DFT results

amorphous Ga-Zn oxide (Ga:Zn = 2:1), O atom (neighbours Ga at 1.85 Å (which has 4 O), Ga at 1.86 Å (4 O), Ga at 1.93 Å (3 O); 3.13 Å from the defect) at an O vacancy (charge 0; the missing O was bonded to 3 Ga; nearest metals Ga at 1.4 Å, Ga at 1.6 Å, Ga at 2.3 Å, Ga at 3.4 Å and Zn at 3.4 Å), 1 eV broadening, energy scale calibrated to ZnO's measured peak | r2SCAN with half a core hole (remark: such values missed their lab check; a learned potential made the glass) | onset of the O K-edge absorption (where the cross-section reaches 0.25 Mb): 533.08 eV | centroid of the O K-edge absorption (over 528 to 548 eV): 539.34 eV | peak energy of the O K-edge absorption (1st of 3 peaks): 536.0 eV | peak energy of the O K-edge absorption (2nd of 3 peaks): 538.8 eV | peak energy of the O K-edge absorption (3rd of 3 peaks): 546.0 eV
a-HfO2 with 6.7 surface OH sites per nm², band of the O-H stretch of weakly hydrogen-bonded OH bonded to two Hf (the higher in wavenumber of 2 such; 2 modes per cell) at the reacting site before the step O-H* + O-HfCl3* → (O)2HfCl2* + HCl (earlier: HfCl4 binds at O-H and loses Cl as HCl), cell covering 1.2 square nanometres | GGA-PBEsol (remark: not checked against measurements; one small patch, and a learned potential made the glass) | infrared intensity (per cell, field normal to the surface): 49 km/mol
Si (silicon), substitutional Au adjacent to substitutional Ga, q = -1, S = 1/2, approximate Cs symmetry | PBEsol on HSE06 geometries | net spin on all the Au atoms: 0.15 electrons | net spin on all the Ga atoms: 0.01 electrons | net spin on all the Si atoms: 0.83 electrons
a Si vacancy near the interface of HfO2 on Si(001), 1.6 Å into the Si from interface 2, the lower (001) face of Si against HfO2, at a site bonded to 4 Si | TASK (remark: one site in one model; includes a wider rearrangement of the stack; a charge may be bound only by the small cell; the same calculation in HSE06 missed its lab check) | transition level above valence band of Si (-1/-2): 0.89 eV
Si-N bond breaking by H3PO4 + H3O⁺ (aqueous, SiO_xN_y cluster model Si(OSiH3)2(NH2)-NHSiH3), explicit solvation by 3 extra waters, 1 molar etchant in preassociated form, associative channel | ωB97M-V/SMD//B3LYP-D4 (remark: this method missed its lab check; probably overstates the barrier, as another protonated group would leave first; ωB97M-V's Si-N barriers are far below those from measured etch rates) | Gibbs energy barrier at 25 °C (largest rise from the reactants or any minimum reached first): 18.9 kJ/mol | log10 of the Eyring rate per bond in s⁻¹ (25 °C, 1 mol/L of preassociated etchant): 9.5
HfSiO4 (I41/amd), F on O's site next to interstitial H, charge -1, spin 1/2, about C1 symmetry, nucleus: O with 1 Si at 1.67 Å and 2 Hf at 2.09 to 2.14 Å, 4.73 Å from the atom with the most spin | DD-PBE0 on HSE06 geometries (remark: this charge is never the stable one) | isotropic ¹⁷O hyperfine coupling a: -8.41 MHz | axial ¹⁷O hyperfine coupling b (A∥ = a + 2b): -0.94 MHz | quadrupole coupling eQVzz/h of ¹⁷O: 2.59 MHz | net spin on the atom (in its Voronoi cell): 0.005 electrons
a-InGaZnO (In:Ga:Zn = 3:1:1), O atom (neighbours Zn at 1.90 Å (which has 4 O), In at 2.09 Å (3 O), In at 2.19 Å (6 O); 3.41 Å from the defect) at an O vacancy with one H 3.6 Å away (charge -1; as H on metal; the missing O was bonded to 3 In; the metals nearest to the vacant site are Ga at 1.7 Å, In at 1.7 Å, In at 2.3 Å, In at 3.1 Å and In at 3.1 Å) | HSE06 ΔSCF on r2SCAN geometries (remark: not checked against measurements; a learned potential made the glass; it may ionize in a larger cell; metals trap two of the electrons, and in HSE06 such forms are almost never as stable as charge +1; without the cell's charged background, about 0.2 eV higher per unit of positive charge) | core-level O 1s binding-energy shift (relative to its element's mean in the defect-free film): -0.82 eV
α-quartz SiO2(10-10) with 7.6 vicinal silanols per nm², band of the antisymmetric deformation of CH3 bonded to Si (6 modes per cell) at the reacting site after the step O-H* + SiMe3(NMe2) → O-SiMe3* + HNMe2, 1.3 nm² cell | GGA-PBEsol (remark: such values missed their lab check in r2SCAN+rVV10; the product may have lower forms) | harmonic wavenumber (intensity-weighted mean): 1389 cm-1
β-Si3N4(0001) with 6.0 OH and 6.0 NH per nm², O atom (bonded to C and Al; accepting 2 H bonds from O) of intact adsorbed AlMe2(OiPr), coverage 0.67 per nm² | PBEsol ΔSCF on r2SCAN+rVV10 geometries (remark: its lab check passed, but had no case like this; the surface is metastable, as it has a lower form) | core-level O 1s binding energy (from the vacuum level of the adsorbate-free surface, calibrated to one measured line): 536.84 eV
isolated slab with 6 metal-atom layers built from bulk P21/c Hf0.5Zr0.5O2 in the (111) orientation, Hf and Zr in alternate planes, bare, doped with 2 N for O and 1 O vacancy per 49 Å² cell, dopants in the second cation layer | one-shot HSE06 on r2SCAN+rVV10 orbitals and geometries (remark: not checked against measurements; includes a lasting rearrangement of the host; the k-mesh can miss a band edge) | ionisation energy (face near the dopants): 6.92 eV | ionisation energy (far face): 7.65 eV | electron affinity (face near the dopants): 1.97 eV | electron affinity (far face): 2.71 eV | calculated band gap (counting any surface states): 4.95 eV
solid LiF (Fm-3m), etch reaction LiF(s) + Hacnac(g) → Li(acnac)(g) + HF(g) (acnac = 4-iminopent-2-en-2-olate) | RPBE//r2SCAN+rVV10 (remark: only r2SCAN+rVV10 has a lab check's verdict) | overall reaction energy per atom removed: 2.07 eV
rhombohedral Sb2Te3 (R-3m), Sn on Sb's site, with the pure elements as reservoirs | HSE06 hybrid DFT (remark: an unsure finite-size correction; not checked against measurements) | formation energy with Fermi level at valence band top (charge -1): -0.21 eV
GaP (gallium phosphide), Cr substitutional on Ga, q = -1, 4 unpaired spins | r2SCAN meta-GGA (remark: rough, as its electronic state depends on the k-points) | on-site force constant of Cr (softest direction): 9.3 eV/Å² | on-site force constant of Cr (intermediate direction): 10.3 eV/Å² | on-site force constant of Cr (stiffest direction): 10.4 eV/Å²
O vacancy near the interface of an amorphous SiO2 layer on a MoS2 monolayer, 4.1 Å deep in the a-SiO2 layer measured from interface 1, bonded to 2 Si | HSE06+D3(BJ) (remark: one site in one model; this method missed its lab check) | isotropic Si-29 hyperfine coupling of the atom with the most spin (charge state +1): -1121.7 MHz
InGaZnO4 (P2/m), Li on Zn's site next to interstitial F, Ga and Zn ordered in rows, charge -1, spin 1/2, about C1 symmetry, nucleus: Ga with 1 F at 1.87 Å and 5 O at 1.90 to 2.14 Å, 2.14 Å from the atom with the most spin | PBEsol on HSE06 geometries | quadrupole coupling eQVzz/h of ⁶⁹Ga: -23.5 MHz | net spin on the atom (in its Voronoi cell): -0.002 electrons
Ge(100)-(2×1):I with one I on each dimer atom, etch step (*Ge)2(*GeI)GeI + HF(g) → (*Ge)2GeIF + *GeHI (HF breaking the Ge-Ge dimer bond), simulation cell with a 1.28 nm² cross-section parallel to the surface | transition-state theory on HSE06-D3(BJ)//r2SCAN+rVV10 with a ωB97M-V cluster correction (remark: r2SCAN+rVV10 missed its lab check on barriers; a lower path may exist) | log10 of the rate of crossing the barrier in s⁻¹ (from the gas at 1 Torr, per free site, 25 °C): -32.5 | log10 of the rate of crossing the barrier in s⁻¹ (from the gas at 1 Torr, per free site, 250 °C): -17.3 | log10 of the rate of crossing the barrier in s⁻¹ (from the gas at 1 Torr, per free site, 600 °C): -9.0 | log10 of the rate constant of crossing the barrier in s⁻¹ (from the adsorbed state, 25 °C): -27.0 | log10 of the rate constant of crossing the barrier in s⁻¹ (from the adsorbed state, 250 °C): -10.6
amorphous ternary oxide containing indium and gallium in a mole ratio of 1 to 5, H atom (of a hydroxyl; nearest O at 0.965 and 2.26 Å; its O has Ga at 1.95 Å (which has 5 O), Ga at 2.18 Å (5 O)) at interstitial H (charge -1; as a hydroxyl; nearest metals Ga at 2.6 Å, Ga at 2.7 Å, Ga at 2.8 Å, Ga at 2.9 Å and Ga at 3.0 Å) | r2SCAN meta-GGA (remark: such values missed their lab check, which had only other elements; a learned potential made the glass; metals trap two of the electrons, and in HSE06 such forms are almost never as stable as charge +1; includes a lasting rearrangement of the glass) | quadrupole coupling C_Q of ²H: 0.296 MHz | field-gradient asymmetry η: 0.04
Ru(dmpd)2 adsorbed on Ru(0001) precovered with 1.3 dmpd per nm², 1.59 nm² cell, dmpd: 2,4-dimethylpentadienyl | rev-vdW-DF2 | shortest bond from adsorbate C to surface Ru: 2.18 Å | longest Ru-C bond length within the adsorbate: 2.21 Å | longest C-C bond length within the adsorbate: 1.52 Å | C-H bond length within the adsorbate: 1.15 Å
4H-silicon carbide (P63mc), vanadium substitutional on Si adjacent to a H interstitial defect, 4H polytype, charge 0, spin 1, on the quasi-cubic site of Si, about Cs symmetry, nucleus: H with 1 C at 1.11 Å and 1 V at 1.74 Å, part of the defect, 1.74 Å from the atom with the most spin | PBEsol on HSE06 geometries | isotropic ¹H hyperfine coupling a: -1.45 MHz | axial ¹H hyperfine coupling b (A∥ = a + 2b): 13.3 MHz | net spin on the atom (in its Voronoi cell): 0.097 electrons
pre-reactive complex in the gas-phase reaction of ZrCl4 with (CH3)3CNH2 forming Zr((CH3)3CNH)Cl3 and HCl, S = 0 | PW6B95-D3(BJ)//ωB97X-D3(BJ) (remark: not checked against measurements) | enthalpy at 298 K relative to the separated reactants: -93.4 kJ/mol
C (Fd-3m), Nb on C's site, charge -1, spin 1, about Td symmetry | PBEsol on HSE06 geometries | net spin on all the C atoms: 0.88 electrons | net spin on all the Nb atoms: 1.12 electrons
GaN (gallium nitride), P substitutional on N adjacent to a Ga vacancy, charge -3, Cs symmetry, local vibrational mode: the 2nd highest of 3, in a phonon gap | PBEsol at r2SCAN's lattice (remark: its lab check passed, but had no case like this) | harmonic wavenumber: 404 cm-1
amorphous ternary oxide containing gallium and zinc in a mole ratio of 1 to 5, Zn atom (bonded to 4 O at 1.87 to 2.34 Å), defect-free, melt-quenched sample 3 | r2SCAN meta-GGA (remark: such values missed their lab check; a learned potential made the glass) | quadrupole coupling C_Q of ⁶⁷Zn: 37.7 MHz | field-gradient asymmetry η: 0.78
wurtzite AlN (P63mc), Ca on Al's site next to Ga on Al's site, charge +1, spin 1, about C1 symmetry, nucleus: Al with 4 N at 1.85 to 1.90 Å, 1.9 Å from the atom with the most spin | DD-PBE0 on HSE06 geometries (remark: the isotropic part lacks core polarization) | isotropic ²⁷Al hyperfine coupling a: -14.1 MHz | axial ²⁷Al hyperfine coupling b (A∥ = a + 2b): 0.43 MHz
the gas-phase protolysis Rh(EtCp)(chd) + HBr → Rh(chd)Br + EtCpH, EtCpH: 1-ethylcyclopentadiene, chd: 1,3-cyclohexadiene | ωB97X-D3(BJ) | Rh-Br distance (new bond in the first product): 2.38 Å | Rh-Br Mayer bond order (new bond in the first product): 0.85 | Hirshfeld charge on the Rh in the first product: 0.29 e | H-C distance (new bond in the second product): 1.11 Å | H-C Mayer bond order (new bond in the second product): 0.92
amorphous In-Ga-Zn oxide (In:Ga:Zn = 1:4:1), O atom (bonded to 1 Ga and 2 Zn; 2.75 Å from the defect) at an O vacancy with one H 3.1 Å away (charge -1; as H on metal; the missing O was bonded to 3 Ga; the metals nearest to the vacant site are Ga at 1.6 Å, Ga at 2.3 Å, Ga at 2.6 Å, Ga at 3.0 Å and Zn at 3.2 Å) | r2SCAN meta-GGA (remark: not checked against measurements; a learned potential made the glass; it may ionize in a larger cell; metals trap two of the electrons, and in HSE06 such forms are almost never as stable as charge +1; includes a lasting rearrangement of the glass; without the cell's charged background, about 0.2 eV higher per unit of positive charge; with the core hole its sign may differ) | initial-state O 1s binding-energy shift (relative to its element's mean in the defect-free film): -0.52 eV | initial-state O 1s binding-energy shift (relative to the same atom without the defect): -0.13 eV
cleavage of the In-O bond in In(OH)2(H2O)-OSi(OH)3 (a model cluster for In silicate) by aqueous HCl, etchant conc. 1 M, its parts pre-associated, 3 added explicit waters, alternate to the lowest path located, metal takes up the entering group first | ωB97M-V/C-PCM//B3LYP-D4 (remark: this method missed its lab check; the metal has fewer neighbors than in many solids, so may react far more easily than its film; the metal may hold too few waters; ωB97M-V's barriers on metals are below measured ones; forms with a further bridge, which can be much lower, were left out) | Gibbs energy barrier at 25 °C (largest rise from the reactants or any minimum reached first): 35.5 kJ/mol
bixbyite In2O3 (Ia-3), vacancy of In next to a vacancy of O, on the In site with 6 O neighbours at a mean 2.19 Å, net spin 1 μB at charge 0 and 0 μB at charge -1 | HISS + one-dimensional multiphonon theory with HSE06 coupling (remark: one charge is never the lowest (negative U); other routes probably dominate; such values missed their lab check badly, and real capture can be far faster) | direct multiphonon capture cross-section at 300 K (electron capture at charge 0): 3.5e-17 cm²
a-InGaZnO (In:Ga:Zn = 2:1:3), O atom (bonded to 2 In, 1 Ga and 1 Zn; 3.56 Å from the defect) at an O vacancy (charge 0; the missing O was bonded to 1 In and 2 Zn; nearest metals Zn at 1.2 Å, In at 1.8 Å, Zn at 2.5 Å, Zn at 3.3 Å and Zn at 3.3 Å) | HSE06 on r2SCAN geometries (remark: such values missed their lab check; a learned potential made the glass) | quadrupole coupling C_Q of ¹⁷O: 2.04 MHz
pseudomorphic Al0.25Ga0.75N on GaN(0001), Ga atom (bonded to 3 N at 1.95 to 2.00 Å; 1.9 Å from the defect's centre; 4.1 Å into the GaN from the interface at the N face (000-1) of GaN) at an N vacancy (charge 0; spin moment 1 μB; 3.6 Å into the GaN from the interface at the N face (000-1) of GaN) in a stack | HSE06 hybrid DFT (remark: one small model of the interface; the alloy is an ordered stand-in) | intrinsic-atomic-orbital (IAO) charge of Ga (ground state): 0.62 e
the reaction WO2Cl2* → WO2Cl* + Cl* on Si-terminated tetragonal WSi2(112) precovered with 12.9 O per nm², 1.24 nm² cell | harmonic transition-state theory on RPBE//rev-vdW-DF2 (remark: the surface itself rearranges; may include a further rebuilding of the surface; any barrier to entering the layer is left out) | log10 of the reaction probability per collision from the gas (300 °C, if the layer doesn't block it): -18.4
one Ta atom on free-standing pristine monolayer 1H-MoS2, at 4% biaxial tension | RPBE on r2SCAN+rVV10 geometries (remark: not checked against measurements; the highest hop lies on one face, not in the crossing; assumes that the spin changes freely) | barrier to pass through the sheet from its deepest site: 2.64 eV